Formula & Space group & System & Functional & Remark & Result \\
\hline
(010)-oriented Bi1 Fe1 O6 Pb2 surface & C2/m & 8.5 Å thick film & r2SCAN+rVV10 & not the ground state & VBM depth below vacuum 5.77 eV \\
Sn1 Ti3 & Pm3̄m & Cu_Ti defect, 1/24 substitution & PET-OMat-S (machine-learned potential) & - & substitution energy 0.30 eV \\
ordered Hf₀.₇₅Ti₀.₂₅Bi & Pmmn & neutral Bi_Ti defect, 32-atom supercell, referenced to the pure elements & r2SCAN+D3(BJ) & - & formation energy E_f 1.66 eV \\
(001)-oriented Cs1 I3 Yb1 surface & Pnma & 4.2 Å thick film & PET-OMat-S+D3(BJ) (machine-learned potential) & - & specific surface energy 0.25 J/m2 \\
(101̄0)-oriented Ge1 Hf1 Rh1 surface & P6̄2m & 5.7 Å thick film & r2SCAN meta-GGA & - & specific surface energy 2.42 J/m2 \\
Cs2KAu3C6 & C2/m & - & PBEsol+D3 & doubtful: it includes the strain energy of another functional's geometry & enthalpy of mixing ΔH_mix from the P4/mmm end members CsAuC₂ and KAuC₂ 9.934 meV atom⁻¹ \\
Pd4AuCu & P4/mmm & - & HSE06 hybrid DFT & - & calculated bandgap 0.00 eV \\
Al1 In6 N7 & R3m & Sn_Al defect, 1/4 substitution & r2SCAN meta-GGA & - & lattice parameter a 3.488 Å; c-axis length 60.04 Å; average distance from the dopant site to its 4 nearest neighbors 2.167 Å; relative variation of the volume per atom 1.428 % \\
Au2 Co1 Cu3 Sn6 & P3m1 & - & DFT (PBEsol) & - & DOS within ~0.4 eV of E_F 0.435 states/eV per atom \\
LaSn2O6 & I-42m & - & DFT-LDA & - & ΔH_f -2.01 eV per atom \\
A15 Nb3Pt & Pm-3n & Si substituting for Pt, 1 in 8 & r2SCAN meta-GGA & - & substitution energy -0.36 eV \\
Ir3 Mo2 Pt1 W2 & Pmm2 & neutral v_Mo defect, supercell of 32 atoms & HSE06 hybrid DFT & - & DOS within ~0.4 eV of E_F 0.542 states/eV per atom \\